Sc4PtPd2Zn [R-3m], Hf substituting for Sc (14-fold site), 1 in 16 by r²SCAN+SOC -> density of states within about 0.4 eV of the Fermi level 0.664 states/eV per atom
In₃Ga₅P₂As₆ [Cm, No. 8] by r²SCAN -> computed widest gap near the Fermi level 0.300 eV, computed gap between filled and empty levels 0.300 eV
NiMn₂Te₄ [I4₁/amd, No. 141], Al_Ni center, 1 in every 4 substituted by GGA-PBEsol -> density of states within about 0.4 eV of the Fermi level 0.714 states/eV per atom, spin polarisation near the Fermi level -8.71 %, net spin moment of the cell 23.41 μB, largest spin moment on one atom 3.153 μB
TiRhGe [P6₃/mmc, No. 194], (101̄0) facet, thickness t = 11.2 Å by GGA-PBEsol -> work function 4.97 eV